Simulation summary

## GaMg<sub>3</sub>C in Pm-3m
PBE results
mean density of states in a window of roughly ±0.2 eV centred on E<sub>F</sub>: 0.338 states/eV per atom
modulus of rigidity (Hill average): 43.63 GPa
VRH Young's modulus: 106.3 GPa
stiffness matrix element C11: 125.4 GPa
stiffness matrix element C12: 31.68 GPa
stiffness matrix element C44: 41.60 GPa

## AuTe2I in Pmma, shear strain of +4.5% between the [010] and [100] directions
r2SCAN results
remark: doubtful
mean density of states in a window of roughly ±0.2 eV centred on E<sub>F</sub>: 0.103 states/eV per atom

## CuCo in P6<sub>3</sub>/mmc
r2SCAN results
mean density of states in a window of roughly ±0.2 eV centred on E<sub>F</sub>: 0.532 states/eV per atom
avg. Fermi velocity v<sub>F</sub>: 5.256 10⁵ m/s
spin polarisation near the Fermi level: -46.45 %
largest local spin magnetic moment μ<sub>spin</sub>: 1.860 μB

## MnNi in R-3m
r2SCAN results
mean density of states in a window of roughly ±0.2 eV centred on E<sub>F</sub>: 1.492 states/eV per atom
avg. Fermi velocity v<sub>F</sub>: 3.021 10⁵ m/s

## InAu<sub>2</sub> in P6<sub>3</sub>/mmc
LDA results
mean density of states in a window of roughly ±0.2 eV centred on E<sub>F</sub>: 0.297 states/eV per atom

## PtZrS<sub>2</sub>Se<sub>2</sub> in P-3m1
PBE+D3(BJ) results
mean density of states in a window of roughly ±0.2 eV centred on E<sub>F</sub>: 0.122 states/eV per atom

## CuSbCl<sub>2</sub>I<sub>2</sub> in P3m1, at 3 GPa
PBE+D3(BJ) results
mean density of states in a window of roughly ±0.2 eV centred on E<sub>F</sub>: 0.554 states/eV per atom

## Si<sub>4</sub>C<sub>3</sub>Ge in R3m
WC results
mean density of states in a window of roughly ±0.2 eV centred on E<sub>F</sub>: 0.246 states/eV per atom

## L12 Pd3Au in Pm-3m, +2% biaxial strain in the (110) plane, other dimensions held
PBE results
mean density of states in a window of roughly ±0.2 eV centred on E<sub>F</sub>: 1.355 states/eV per atom
energy difference ΔE with respect to the unstrained lattice: 13.40 meV/atom
mean in-plane stress σ<sub>∥</sub> (positive = tensile): 6.324 GPa

## WZr<sub>2</sub>Hf<sub>2</sub>C<sub>5</sub> in R-3m, under biaxial strain of +1% in the (0001) plane
PBEsol results
mean density of states in a window of roughly ±0.2 eV centred on E<sub>F</sub>: 0.232 states/eV per atom
energy difference ΔE with respect to the unstrained lattice: 3.900 meV/atom
mean in-plane stress σ<sub>∥</sub> (positive = tensile): 5.234 GPa

## ZrAl3-type TlPd<sub>3</sub>
r2SCAN results
remark: doubtful
mean density of states in a window of roughly ±0.2 eV centred on E<sub>F</sub>: 0.265 states/eV per atom

## NiSc<sub>6</sub>Te<sub>2</sub> in P-62m, ε_[11-20] = -0.8%, uniaxial
LAK results
mean density of states in a window of roughly ±0.2 eV centred on E<sub>F</sub>: 1.006 states/eV per atom